* rhombohedral AuGaSn2O6 in R3: SevenNet-0 (machine-learned potential) stiffness matrix element C44 10.77 GPa, polycrystalline Poisson's ratio ν (Hill average) 0.401